First-principles data

Formula & System & Method & Remark & Result \\
\hline
Ta(NMe2)5 adsorbed on bare TiN(111), ending in Ti & coverage 0.68 per nm², intact & r²SCAN+rVV10 & this method missed its lab check; the slab's magnetism is unchecked; the slab's magnetism is probably much exaggerated; at best metastable, as a reacted form is lower in r2SCAN+rVV10 & adsorption energy (negative if bound) -1.17 eV \\
Hf(NMe2)4 adsorbed on hydroxylated MgO(111), with 13.1 bridging OH per nm² & coverage 1.09 per nm², intact & r²SCAN+rVV10 & not checked against measurements & adsorption energy (negative if bound) -1.07 eV \\
Si$_3$H$_8$(ads) on (Co,Si)-terminated CoSi(100) (Si precoverage = 13.7 atoms/nm²) & 1.17 nm² cell & r²SCAN+rVV10//rev-vdW-DF2 & the same calculation in rev-vdW-DF2 missed its lab check on clean surfaces; the slab's lower magnetic state isn't used & adsorption energy (negative if bound) -0.56 eV \\
atomic F adsorbed on Al-terminated D023-ZrAl3(110) & - & RPBE//rev-vdW-DF2 & the same calculation in rev-vdW-DF2 missed its lab check & adsorption energy (negative if bound) -5.30 eV; formation energy (against HF(g) and H2(g)) -1.61 eV \\
atomic Cl adsorbed on Si-terminated tetragonal WSi2(112) precovered with 12.9 O per nm² & 1.24 nm² cell & RPBE//rev-vdW-DF2 & the same calculation in rev-vdW-DF2 missed its lab check on clean surfaces; the surface itself rearranges; may include a further rebuilding of the surface & adsorption energy (negative if bound) -3.26 eV; change in adsorption energy from the clean surface (positive if weaker) 0.23 eV \\
acetylacetone (enol) adsorbed on fluorinated bixbyite Y2O3(111), with 9.3 F per nm² & coverage 0.52 per nm², intact & HSE06-D3//r²SCAN+rVV10 & not checked against measurements; one of several forms of this termination; at best metastable, as a reacted form is lower in r2SCAN+rVV10 & adsorption energy (negative if bound) -1.37 eV \\
Al(C$_2$H$_5$)$_2$Cl adspecies on the Al termination of NiAl(100) & - & optB88-vdW//rev-vdW-DF2 & the same calculation in rev-vdW-DF2 missed its lab check; some starts fell apart, so it may be short-lived & adsorption energy (negative if bound) -2.15 eV; formation energy (against Al(s), CH4(g), HCl(g) and H2(g)) -0.65 eV \\
TaCl$_5$ adsorbed on the CH$_3$-precovered Al-terminated Al$_3$Ta(110) surface (7.2 CH$_3$/nm²) & 1.4 nm² cell & RPBE//rev-vdW-DF2 & the same calculation in rev-vdW-DF2 missed its lab check on clean surfaces; an adsorbed state may be short-lived; the layer has a lower arrangement that the search missed & adsorption energy (negative if bound) 0.51 eV \\
Ru(CH2CHCH2)2(cod) adsorbed on Ru(0001) precovered with 7.5 NH per nm² & 1.59 nm² cell, cod: 1,5-cyclooctadiene & RPBE//rev-vdW-DF2 & the same calculation in rev-vdW-DF2 missed its lab check on clean surfaces; the layer has a lower arrangement that the search missed & adsorption energy (negative if bound) 0.48 eV \\
Ru(EtCp)2 adsorbed on bare GaN(10-10) & coverage 0.55 per nm², intact & HSE06-D3//r²SCAN+rVV10 & not checked against measurements; partly dissociated, with a bond stretched by over 18% & adsorption energy (negative if bound) -2.21 eV \\
SiH$_3$CH$_3$ adsorbed on the Ti-precovered Si-terminated C54-TiSi$_2$(111) surface (17.6 Ti/nm²) & 1.36 nm² cell & rev-vdW-DF2 & this method missed its lab check on clean surfaces; the program warned about an electronic state; an adsorbed state may be short-lived; it may split as it lands & adsorption energy (negative if bound) -2.21 eV \\
Cl adatom on Ir(111) already carrying 4.8 AlCl species/nm² & 1.03 nm² cell & RPBE//rev-vdW-DF2 & the same calculation in rev-vdW-DF2 missed its lab check on clean surfaces & adsorption energy (negative if bound) -2.36 eV; change in adsorption energy from the clean surface (positive if weaker) 0.21 eV \\
O$_2$ on the Rh(111) surface at a hexafluoroacetylacetonate precoverage of 1.3 nm⁻² & 1.57 nm² cell, hfac: hexafluoroacetylacetonate & RPBE//rev-vdW-DF2 & the same calculation in rev-vdW-DF2 missed its lab check on clean surfaces & adsorption energy (negative if bound) -0.87 eV \\
SiH$_2$I$_2$ adsorbed on the Si-terminated (011) surface of MnP-type RhSi (axes b < a < c) with 10.1 F per nm² adsorbed beforehand & 1.58 nm² cell & RPBE//rev-vdW-DF2 & the same calculation in rev-vdW-DF2 missed its lab check on clean surfaces; the surface itself rearranges; the layer rearranges into a lower form than its reference; the layer has a lower arrangement that the search missed; may include a further rebuilding of the surface & adsorption energy (negative if bound) -0.19 eV \\
EtOH adsorbed on fluorinated anatase TiO2(001), with 4.7 terminal F per nm² & coverage 0.78 per nm², intact & r²SCAN+rVV10 & not checked against measurements; the real surface's reconstruction is left out & adsorption energy (negative if bound) -1.34 eV \\
ZrCl4 adsorbed on a free monolayer of MoSe2 & coverage 0.66 per nm², intact & ωB97M-V//r²SCAN+rVV10 & not checked against measurements & adsorption energy (negative if bound) -0.57 eV \\